Computed values

According to PET-MAD-S 1.6 (machine-learned potential), In2GaAlSb4 [No. 121] has an isotropic shear modulus μ (Hill approximation) of 23.18 GPa, a Young's modulus (Voigt–Reuss–Hill average) of 59.36 GPa, an elastic stiffness coefficient c11 of 65.71 GPa, an elastic stiffness coefficient c12 of 34.65 GPa, an elastic stiffness coefficient c13 of 34.74 GPa and an elastic stiffness coefficient c33 of 65.46 GPa.